Calculated properties

KNi6O12 (I4/m), double counting: following, bands: r2scan, kelvin: 600 / r2SCAN+DMFT at 600 K / relative DMFT spectral weight of the magnetic ions at the poorer gap edge (taken as 0 for no gap or a gap set by a wide band): 0.00 %
Fe7Co8Sn (Pm-3m), double counting: fixed, bands: pbesol, kelvin: 600 / PBEsol+DMFT at 600 K with a fixed double counting / relative DMFT spectral weight of the magnetic ions at the poorer gap edge (taken as 0 for no gap or a gap set by a wide band): 0.00 %
monoclinic ordered NiGe0.75Si0.25 (No. 11) / PBEsol+DMFT at 600 K with a fixed double counting / relative DMFT spectral weight of the magnetic ions at the poorer gap edge (taken as 0 for no gap or a gap set by a wide band): 0.00 %
cubic CoNi2Zn (No. 225), double counting: fixed, bands: r2scan, kelvin: 600 / r2SCAN+DMFT at 600 K with a fixed double counting / relative DMFT spectral weight of the magnetic ions at the poorer gap edge (taken as 0 for no gap or a gap set by a wide band): 0.00 % / DMFT average long-lived local moment per Co atom: 1.36 Bohr magnetons
tetragonal NaCu2ScF8 (No. 97), double counting: following, bands: r2scan, kelvin: 600 / r2SCAN+DMFT at 600 K / relative DMFT spectral weight of the magnetic ions at the poorer gap edge (taken as 0 for no gap or a gap set by a wide band): 74 %
tetragonal Mn2FeGe (No. 119), double counting: fixed, kelvin: 600 / r2SCAN+DMFT at 600 K with a fixed double counting / relative DMFT spectral weight of the magnetic ions at the poorer gap edge (taken as 0 for no gap or a gap set by a wide band): 0.00 %
orthorhombic MnAs2 (No. 58), double counting: fixed, bands: pbesol, kelvin: 600 / PBEsol+DMFT at 600 K with a fixed double counting / relative DMFT spectral weight of the magnetic ions at the poorer gap edge (taken as 0 for no gap or a gap set by a wide band): 0.00 %
tetragonal Mn8Al9Ge7 (No. 99), double counting: fixed, bands: r2scan, kelvin: 600 / r2SCAN+DMFT at 600 K with a fixed double counting / relative DMFT spectral weight of the magnetic ions at the poorer gap edge (taken as 0 for no gap or a gap set by a wide band): 0.00 %